Simulation summary

According to r2SCAN+rVV10, Ce1 Cl2 La1 Si1 (No. 156) has a formation energy of -1.85 eV per atom.